Calculated properties

[r²SCAN+rVV10] Cu(111) on HfO2(100) (polar orthorhombic hafnia structure): spacing = 1.73 Å
[r²SCAN+rVV10] Pnma GaO2H(100) on P-4m2 CdZnTe2(001) [zincblende (100)]: work of separation = 0.46 J/m², shortest distance across = 2.13 Å, interface dipole = -0.61 eV
[r²SCAN+rVV10] film of P-3m1 Co2AlSi2 (11-20) on Fm-3m scandium nitride (100) (remark: this method failed a lab check: work of separation): work of separation = 2.01 J/m²
[r2SCAN meta-GGA] ZrSi2 on Si(001), with segregated Ir: interface energy = 0.50 J/m²